{"formula": "monoclinic ordered Hf0.5Ti0.5IrSi2", "sg": "Pm, no. 6", "case": "at 4.5 GPa", "xc": "DFT (PBEsol)", "volume [Å³ per atom]": 14.2}
{"formula": "MnCoPt3Ni3", "sg": "P4mm", "xc": "DFT (PBEsol)", "volume [Å³ per atom]": 12.6}
{"formula": "cubic silver aluminum germanide (AgAlGe)", "sg": "F-43m, no. 216", "xc": "MACE-MPA-0 (machine-learned potential)", "energy of formation [eV per atom]": 0.09}
{"formula": "monoclinic scandium copper indium oxide (ScCu2InO4)", "sg": "P2/m, no. 10", "case": "-1.5% uniaxial strain along [100]", "xc": "DFT (PBEsol)", "computed band gap [eV]": 1.37}
{"formula": "NaHgCl3", "sg": "Pm-3m", "xc": "TPSS", "remark": "doubtful: it includes the strain energy of another functional's geometry", "energy of formation [eV per atom]": -0.93}
{"formula": "rhombohedral ordered CdS0.5Se0.5", "sg": "R3m, no. 160", "case": "+1.5% biaxial strain in the (0001) plane, other dimensions held", "xc": "PBE+D3", "mean electron mass [electron masses]": 0.07}
{"formula": "rhombohedral gallium phosphide (GaP)", "sg": "R-3m, no. 166", "case": "+0.5% biaxial strain in the (11-20) plane", "xc": "r2SCAN meta-GGA", "static permittivity": 12.3, "lab value": "unstrained GaP (zincblende, F-43m): static permittivity = 11.1 (298 K)"}
{"formula": "tetragonal sodium lanthanum neodymium oxide (Na2LaNdO4)", "sg": "I-4m2, no. 119", "case": "+1% uniaxial strain along [110]", "xc": "DFT (PBEsol)", "mean transverse strain [%]": -0.342}